Computed values

crystal	space group	system	functional	largest screened d-shell local moment in the paramagnetic phase [μ_B]	largest equal-time local magnetic moment of any d shell [μ_B]
SrCuMnSe3(110)	#63	3.7 Å slab	PBEsol+DMFT	4.061	4.147
Ti4Mn3Fe	P4/mmm	Zr substituting for Ti (next to 8 Mn), 1 in 16	PBEsol+DMFT	0.931	2.201
L21 GdPd2In	-	-	PBEsol+DMFT	0.021	0.731
Rh2Ga2Ge	#164	-	PBEsol+DMFT	0.039	1.167